Simulation summary

Sc4Te3SeS3 [C2]
functional: DD-r2SCANH
calculated electronic band gap: 1.69 eV